Simulation summary

crystal	space group	system	functional	result
TiB	Pnma	Sc substituting for Ti, 1 in 16	PBEsol	density of states within about 0.4 eV of the Fermi level 0.550 states/eV per atom
NiFeB2	Amm2	-	r2SCAN	density of states within about 0.4 eV of the Fermi level 0.302 states/eV per atom; spin polarisation near the Fermi level 4.80 %; largest spin moment on one atom 1.456 μB